DFT results

When C15 ZrW2 is calculated with r2SCAN + Boltzmann transport with electron-phonon scattering (remark: this method missed its lab check on Hall coefficients for a constant mean free path), the ordinary weak-field Hall coefficient at 295 K (negative if electron-like) is 1.59 ×10⁻¹⁰ m³/C and the phonon-limited Hall mobility at 295 K is 14 cm²/(V s).

When NbPS (space group Immm, orthorhombic) (relaxed using the r2SCAN functional, a the shortest axis and c the longest) is calculated with HSE06 + Boltzmann transport with a constant relaxation time (remark: the same calculation in r2SCAN missed its lab check on Hall coefficients for a constant mean free path; so anisotropic that a polycrystal's value can lie far from the mean), the ordinary weak-field Hall coefficient at 295 K (negative if electron-like) (field along a) is 1.21 ×10⁻¹⁰ m³/C, the ordinary weak-field Hall coefficient at 295 K (negative if electron-like) (field along b) is -10.7 ×10⁻¹⁰ m³/C, the ordinary weak-field Hall coefficient at 295 K (negative if electron-like) (field along c) is -4.04 ×10⁻¹⁰ m³/C and the ordinary weak-field Hall coefficient at 295 K (negative if electron-like) (averaged over directions) is -4.50 ×10⁻¹⁰ m³/C.

We ran r2SCAN + spin-orbit coupling + Boltzmann transport with a constant relaxation time on BaPdAs2 (space group Cmcm) (r2SCAN structure, axes c < a < b) (remark: the same calculation in r2SCAN missed its lab check on Hall coefficients for a constant mean free path; may not be converged; so anisotropic that a polycrystal's value can lie far from the mean) and found that its ordinary weak-field Hall coefficient at 295 K (negative if electron-like) (field along a) is -4.89 ×10⁻¹⁰ m³/C, its ordinary weak-field Hall coefficient at 295 K (negative if electron-like) (field along b) is 1.21 ×10⁻¹⁰ m³/C, its ordinary weak-field Hall coefficient at 295 K (negative if electron-like) (field along c) is 7.50 ×10⁻¹⁰ m³/C and its ordinary weak-field Hall coefficient at 295 K (negative if electron-like) (averaged over directions) is 1.27 ×10⁻¹⁰ m³/C.

When CaIn (space group I4/mmm, tetragonal) (DFT-r2SCAN optimised crystal structure) is calculated with r2SCAN + spin-orbit coupling + Boltzmann transport with a constant mean free path (remark: the same calculation in r2SCAN missed its lab check; a component's sign depends on the scattering that is assumed; so anisotropic that a polycrystal's value can lie far from the mean), the ordinary weak-field Hall coefficient at 295 K (negative if electron-like) (field along a) is 2.73 ×10⁻¹⁰ m³/C, the ordinary weak-field Hall coefficient at 295 K (negative if electron-like) (field along c) is -0.960 ×10⁻¹⁰ m³/C and the ordinary weak-field Hall coefficient at 295 K (negative if electron-like) (averaged over directions) is 1.50 ×10⁻¹⁰ m³/C.

When Ba3Al5 (space group P63/mmc) (r2SCAN structure) is calculated with r2SCAN + Boltzmann transport with a constant relaxation time (remark: this method missed its lab check on Hall coefficients for a constant mean free path; the mean Hall coefficient's sign depends on the scattering that is assumed), the ordinary weak-field Hall coefficient at 295 K (negative if electron-like) (field along a) is 1.61 ×10⁻¹⁰ m³/C, the ordinary weak-field Hall coefficient at 295 K (negative if electron-like) (field along c) is -12.2 ×10⁻¹⁰ m³/C and the ordinary weak-field Hall coefficient at 295 K (negative if electron-like) (averaged over directions) is -2.99 ×10⁻¹⁰ m³/C.

When Cr3Si-type Nb3Os (DFT-r2SCAN optimised crystal structure) is calculated with r2SCAN + spin-orbit coupling + Boltzmann transport with a constant relaxation time (remark: the same calculation in r2SCAN missed its lab check on Hall coefficients for a constant mean free path), the ordinary weak-field Hall coefficient at 295 K (negative if electron-like) is 0.436 ×10⁻¹⁰ m³/C.

When D0c Pt3Al (DFT-r2SCAN optimised crystal structure) is calculated with r2SCAN + spin-orbit coupling + Boltzmann transport with a constant relaxation time (remark: the same calculation in r2SCAN missed its lab check on Hall coefficients for a constant mean free path; the lattice has imaginary phonons at 295 K in one or more functionals; the mean Hall coefficient's sign depends on the scattering that is assumed), the ordinary weak-field Hall coefficient at 295 K (negative if electron-like) (field along a) is -0.049 ×10⁻¹⁰ m³/C, the ordinary weak-field Hall coefficient at 295 K (negative if electron-like) (field along c) is 2.79 ×10⁻¹⁰ m³/C and the ordinary weak-field Hall coefficient at 295 K (negative if electron-like) (averaged over directions) is 0.897 ×10⁻¹⁰ m³/C.

When Lu5Ir2 (space group C2/c, monoclinic) (r²SCAN geometry, b < c < a setting) is calculated with HSE06 + Boltzmann transport with a constant relaxation time (remark: the same calculation in r2SCAN missed its lab check on Hall coefficients for a constant mean free path), the ordinary weak-field Hall coefficient at 295 K (negative if electron-like) (averaged over directions) is -7.22 ×10⁻¹⁰ m³/C.

We ran PBEsol + Boltzmann transport with a constant mean free path on Cu3Ti-type Cu3Sn (r2SCAN-relaxed structure, a < c < b) (remark: the same calculation in r2SCAN missed its lab check) and found that its ordinary weak-field Hall coefficient at 295 K (negative if electron-like) (field along a) is 1.12 ×10⁻¹⁰ m³/C, its ordinary weak-field Hall coefficient at 295 K (negative if electron-like) (field along b) is 1.16 ×10⁻¹⁰ m³/C, its ordinary weak-field Hall coefficient at 295 K (negative if electron-like) (field along c) is 1.63 ×10⁻¹⁰ m³/C and its ordinary weak-field Hall coefficient at 295 K (negative if electron-like) (averaged over directions) is 1.30 ×10⁻¹⁰ m³/C.

We ran PBEsol + Boltzmann transport with electron-phonon scattering on LiIr (space group P-6m2, hexagonal) (remark: the same calculation in r2SCAN missed its lab check on Hall coefficients for a constant mean free path; so anisotropic that a polycrystal's value can lie far from the mean; numerically unsure, as it hardly conducts in one direction) and found that its ordinary weak-field Hall coefficient at 295 K (negative if electron-like) (field along a) is 0.418 ×10⁻¹⁰ m³/C, its ordinary weak-field Hall coefficient at 295 K (negative if electron-like) (field along c) is 2.07 ×10⁻¹⁰ m³/C and its ordinary weak-field Hall coefficient at 295 K (negative if electron-like) (averaged over directions) is 0.969 ×10⁻¹⁰ m³/C.

When A15 Nb3Rh (DFT-r2SCAN optimised crystal structure) is calculated with HSE06 + Boltzmann transport with a constant relaxation time (remark: the same calculation in r2SCAN missed its lab check on Hall coefficients for a constant mean free path), the ordinary weak-field Hall coefficient at 295 K (negative if electron-like) is 0.387 ×10⁻¹⁰ m³/C.

When Heusler YAu2In (space group Fm-3m, cubic) (DFT-r2SCAN optimised crystal structure) is calculated with HSE06 + Boltzmann transport with a constant relaxation time (remark: the same calculation in r2SCAN missed its lab check on Hall coefficients for a constant mean free path; the mean Hall coefficient's sign depends on the scattering that is assumed), the ordinary weak-field Hall coefficient at 295 K (negative if electron-like) is -0.019 ×10⁻¹⁰ m³/C.

We ran HSE06 + Boltzmann transport with a constant mean free path on CuBe2 (space group Fd-3m) (r2SCAN structure) (remark: the same calculation in r2SCAN missed its lab check; the mean Hall coefficient's sign depends on the scattering that is assumed) and found that its ordinary weak-field Hall coefficient at 295 K (negative if electron-like) is 0.369 ×10⁻¹⁰ m³/C.

We ran r2SCAN + Boltzmann transport with a constant mean free path on SrPd3O4 (space group Pm-3n, cubic) (DFT-r2SCAN optimised crystal structure) (remark: this method missed its lab check; it has a gap, or nearly one, in some functional, so may be no metal; the bands' parts of the mean Hall coefficient nearly cancel, so unequal scattering could change even its sign) and found that its ordinary weak-field Hall coefficient at 295 K (negative if electron-like) is 2.41 ×10⁻¹⁰ m³/C.

When hexagonal copper(I) phosphide (DFT-r2SCAN optimised crystal structure) is calculated with LAK + Boltzmann transport with a constant mean free path (remark: the same calculation in r2SCAN missed its lab check; a component's sign depends on the scattering that is assumed), the ordinary weak-field Hall coefficient at 295 K (negative if electron-like) (field along a) is 30.9 ×10⁻¹⁰ m³/C, the ordinary weak-field Hall coefficient at 295 K (negative if electron-like) (field along c) is 117 ×10⁻¹⁰ m³/C and the ordinary weak-field Hall coefficient at 295 K (negative if electron-like) (averaged over directions) is 59.7 ×10⁻¹⁰ m³/C.

When HfRe2 (space group P63/mmc, hexagonal) (DFT-r2SCAN optimised crystal structure) is calculated with PBEsol + Boltzmann transport with a constant relaxation time (remark: the same calculation in r2SCAN missed its lab check on Hall coefficients for a constant mean free path), the ordinary weak-field Hall coefficient at 295 K (negative if electron-like) (field along a) is -1.31 ×10⁻¹⁰ m³/C, the ordinary weak-field Hall coefficient at 295 K (negative if electron-like) (field along c) is 4.66 ×10⁻¹⁰ m³/C and the ordinary weak-field Hall coefficient at 295 K (negative if electron-like) (averaged over directions) is 0.682 ×10⁻¹⁰ m³/C.